Simulation summary

| Compound | Space group | Functional | B_0 [GPa] |
|---|---|---|---|
| Sr2MgAl3 | R-3m, no. 166 | DFT (r2SCAN) | 44 |